H₂S on clean TiN(100), not dissociated, surface concentration 0.86E14 cm-2 | RPBE (remark: the program warned about an electronic state) | shortest interfacial S-Ti bond, adsorbate S to substrate Ti: 2.93 angstrom